Simulation summary

ordered Sr0.5Ca0.5P (P-62m), nitrogen-on-phosphorus substitution, Wyckoff site 4h, x = 1/3, y = 2/3, z = 0.31
functional: r2SCAN+rVV10 with HSE06 band edges
remark: further charges may be stable
emission width at 300 K (electron capture at charge +1): 0.33 eV

ordered Mg0.5Cd0.25Zn0.25S (I-42m), cerium-on-cadmium substitution
functional: r2SCAN with HSE06 band edges
remark: further charges may be stable
emission width at 300 K (electron capture at charge +2): 0.32 eV

BaGaAlSe4(1 1 0) slab (P4/nbm), top layer a half layer of Ba, then Se
functional: r2SCAN+rVV10
tensile surface stress averaged over directions: -0.1 N/m

c-elemental silicon, germanium–carbon defect pair (Ge_Si–C_i)
functional: hybrid DFT (HSE06)
transition level above valence band (+1/0): 0.33 eV
transition level below conduction band (+1/0): 0.82 eV
transition level above valence band (0/-1): 1.02 eV
transition level below conduction band (0/-1): 0.12 eV

half-Heusler TmNiBi(1 0 0) slab, top layer a half layer of Ni, then TmBi
functional: DFT (r2SCAN)
work function: 3.4 eV

Zn4BeS5 (I-4m2), S vacancy, site 2c at 0 0.5 0.25
functional: DD-RSH-CAM
transition level above valence band (+2/0): 1.80 eV
transition level below conduction band (+2/0): 2.66 eV
transition level above valence band (0/-1): 3.54 eV
transition level below conduction band (0/-1): 0.92 eV
transition level above valence band (-1/-2): 3.77 eV
transition level below conduction band (-1/-2): 0.70 eV

ordered Ba1.5Ca0.5Si (Ibam), lithium-on-calcium substitution, at the defect's most favorable μ limit
functional: r2SCAN with HSE06 band edges
formation energy with Fermi level at valence band top (charge 0): 0.58 eV
formation energy with Fermi level at valence band top (charge -1): 0.59 eV

CuB2S4O16(1 0 0) slab (P-1), top layer O, then O, from the bulk band edges
functional: hybrid DFT (HSE06)
electron affinity: 5.9 eV

Sr2PbO4 (Pbam), (010) surface, ending in Sr over O, from the bulk band edges
functional: hybrid DFT (HSE06)
ionization potential: 5.1 eV

NaZnP (P4/nmm), promethium-on-sodium substitution, at the defect's most favorable μ limit
functional: r2SCAN with HSE06 band edges
remark: further charges may be stable
formation energy with Fermi level at valence band top (charge +2): 0.09 eV
formation energy with Fermi level at valence band top (charge +1): 1.31 eV
formation energy with Fermi level at valence band top (charge 0): 2.99 eV
formation energy with Fermi level at valence band top (charge -1): 5.35 eV

zinc monosulfide (ZnS) (P3m1), sulfur–zinc anti-site defect pair, charge: 0
functional: DFT (r2SCAN)
remark: ends as another defect, in which an exchanged atom lies far from the site that it was given
energy to exchange two nearby atoms: 7.28 eV

CaWB3 (P21/m), (001) surface, ending in B over B and, on the other side, ending in Ca over W
functional: DFT (r2SCAN)
mean surface energy: 2.15 J/m²
mean tensile surface stress averaged over directions: 0.0 N/m